Calculated properties

formula  space group  system  method  remark  substitution energy E_sub [eV]
ordered ScSe0.2S0.8  R-3m  chlorine on the selenium site, 1/4 substitution  HSE06  doubtful: it includes the strain energy of another functional's geometry  1.0
Al1 Co1 Ti2  Cm  tantalum on the titanium site (3-fold site), 1/18 substitution  MS-PBEl  doubtful: it includes the strain energy of another functional's geometry  0.2
laitakarite (Bi4Se3)  R-3m  beryllium on the bismuth site (3-fold site), 1/16 substitution  r2SCAN+D3(BJ)  -  2.1
Ag3 Na1 S2  Fd-3m  gold on the silver site, 1/12 substitution  HSE06  -  0.1